First-principles data

Formula	Symmetry	Method	Frequency of the lowest Γ-point optical mode (negative values denote imaginary frequencies) [1/cm]
lithium osmium chloride Li₂OsCl₆	#148	rVV10	89.99
W-Pd compound WPd₂	#71	EAM (force field)	82.97
Mn-Fe-Co compound Mn₂FeCo	#119	MEAM (force field)	153.1
calcium nickel silicide Ca₃Ni₇Si₂	#166	MACE-MPA-0 (machine-learned potential)	96.48
Cr-Ir compound CrIr₃	#59	DFT (PBEsol)	112.7
Zr-In-Sn compound ZrInSn₂	#123	DFT (PBEsol)	96.14
lanthanum zinc oxide La₄Zn₂O	#139	MACE-MPA-0 (machine-learned potential)	55.87
Pb2CdO2I2	C2/m	rVV10	47.55
Sc₂SbTe	#166	PET-MAD-S 1.6 (machine-learned potential)	103.1
BaCo6As4	I4/mmm	DFT (r2SCAN)	75.48
Ba₆NO₃F₂	#12	DFT (PBEsol)	67.09
Au3Ag2	P4/m	PET-OMAD-S (machine-learned potential)	70.17